At the HSE06 level, F on O's site next to N on O's site in cubic Y2O3 (Ia-3) (charge +1, spin 1/2, about C1 symmetry, nucleus: Y with 5 O at 2.21 to 2.32 Å and 1 N at 2.48 Å, 2.48 Å from the atom with the most spin) (remark: the isotropic part lacks core polarization) shows a ⁸⁹Y hyperfine A-tensor eigenvalue of smallest magnitude of -13.4 MHz, a ⁸⁹Y principal hyperfine coupling constant (intermediate in magnitude) of -13.5 MHz and a largest-magnitude principal component of A(⁸⁹Y) of -33.6 MHz.